Calculated properties

Calculations on Pd4Ni4Sn3Ge (Cm) with r2SCAN yield a density ρ of 9.911 g/cm3, a mean nearest-neighbor separation of 2.505 angstrom, a lattice constant a of 7.675 angstrom, a b-axis length of 7.464 angstrom, a unit cell dimension c of 7.080 angstrom and a β angle of the conventional unit cell of 115.9 degrees.

Calculations on Bi incorporated on the Pd sublattice in cubic Pd<sub>3</sub>In<sub>7</sub> (Im-3m, no. 229) (1 in 12) with PBEsol yield an electronic density of states near the Fermi level (within about 0.4 eV) of 0.290 states/eV per atom.

Calculations on a neutral F vacancy (site 1 of 3) in orthorhombic CsSnF<sub>3</sub> (cesium tin fluoride) (Pnma, no. 62) (40-atom cell, from the pure elements) with SevenNet-0 (machine-learned potential) yield a formation enthalpy of 4.09 eV.

With HSE06, we obtain for W incorporated on the vanadium sublattice in tetragonal Nb<sub>6</sub>VPd (I4/mmm, no. 139) (1 in 4) a substitutional energy of -0.10 eV.

With PBEsol, we obtain for the (11-20) facet of hexagonal Sc<sub>2</sub>AsTe (P6<sub>3</sub>/mmc, no. 194) (9.8 Å film) a calculated bandgap of 0.00 eV.

Calculations on S incorporated on the O sublattice (next to 2 Cu) in orthorhombic Ba<sub>2</sub>CuO<sub>3</sub> (Immm, no. 71) (1 in 15) with r2SCAN yield a substitutional energy of 2.27 eV.

Calculations on neutral interstitial O in triclinic In<sub>4</sub>As<sub>3</sub>Sb (P1, no. 1) (32-atom cell, from the pure elements) with PBEsol+D3(BJ) (remark: doubtful: it includes the strain energy of another functional's geometry) yield a formation enthalpy of -1.18 eV.

With HSE06, we obtain for the (100) facet of tetragonal ZnAl (P4/nmm, no. 129) (7.0 Å film) (remark: doubtful: it includes the strain energy of another functional's geometry) a surface energy γ of 0.96 J/m².

Calculations on a neutral N vacancy (site 4 of 4) in orthorhombic Ga<sub>5</sub>AlN<sub>6</sub> (Pmm2, no. 25) (48-atom cell, from the pure elements) with r2SCAN yield a formation enthalpy of 4.31 eV.

Calculations on a neutral Zr-on-Mg antisite (site 1 of 5) in CaMg14Zr (P4/mmm) (32-atom cell) with r²SCAN-L yield an electronic density of states near the Fermi level (within about 0.4 eV) of 0.620 states/eV per atom.

Calculations on Sn4Ge4SeSTe6 (P-1) with PBEsol (remark: doubtful: the cell and its end members may not have kept one structure) yield an energy of mixing ΔE<sub>mix</sub> (reference states: Sn<sub>2</sub>Ge<sub>2</sub>SeTe<sub>3</sub> and Sn<sub>2</sub>Ge<sub>2</sub>STe<sub>3</sub>, both in space group C2/m) of 0.578 meV/atom.

Calculations on neutral Ru on the Al site (site 4 of 6) in tetragonal Ru<sub>3</sub>IrCu<sub>2</sub>Al<sub>6</sub> (P4mm, no. 99) (48-atom cell, from the pure elements) with PBEsol yield a formation enthalpy of 2.11 eV.